First-principles data

We ran DD-PBE0 on HSE06 geometries on magnesium-site chromium in MgO [Fm3̄m] (charge +1, spin 3/2, about Oh symmetry, nucleus: Mg with 6 O at 2.08 to 2.12 Å, 2.99 Å from the atom with the most spin, mean of 12 alike) (remark: the isotropic part lacks core polarization) and found that its ²⁵Mg isotropic hyperfine coupling constant is -0.30 MHz and its axial component b of the ²⁵Mg hyperfine tensor (A_∥ = A_iso + 2b) is -0.18 MHz.